Calculated properties

Within DD-PBE0 on r2SCAN geometries, an extra La atom in porous organosilicate glass (SiCOH) with two methyl groups to three Si (Fermi level at mid-gap) (remark: not checked against measurements; the glass is a bond-switching model; a higher charge may be more stable) is found to have a preferred charge state of 1 e.
Al-site Cr at an a-type TED in AlN (space group P6<sub>3</sub>mc) (Burgers vector 1/3⟨11-20⟩, line along [0001], glide plane (1-100), core structure: 4 ring, one defect per 10.0 Å of line) was studied in HSE06 on r2SCAN geometries (remark: not checked against measurements), where its ground-state charge of the core-segregated defect with E<sub>F</sub> at the middle of the band gap equals 0.00 e, its lowest-formation-energy charge state in the bulk crystal, E<sub>F</sub> at midgap equals 0.00 e, its core-site defect level (+1/0) above bulk E<sub>v</sub> equals 1.16 eV, its core-site defect level (0/-1) above bulk E<sub>v</sub> equals 3.01 eV, its ε(+2/+1) − E<sub>VBM</sub> in the bulk equals 0.12 eV and its ε(+1/0) − E<sub>VBM</sub> in the bulk equals 2.47 eV.
Within r2SCAN+rVV10 on r2SCAN geometries, an extra Al atom in amorphous As2Se3 (Fermi level at mid-gap) (remark: the same calculation in r2SCAN missed its lab check; a learned potential made the glass; the guest binds to a flaw of the glass in some cells) is found to have a preferred charge state of 1 e.
Within DD-PBE0 on r2SCAN geometries, an extra Co atom in hydrogenated amorphous carbon (a-C:H) with 36% H (Fermi level at mid-gap) (remark: not checked against measurements; the glass is a bond-switching model; charge or spin leaves the guest in some cells) is found to have a preferred charge state of 0.00 e.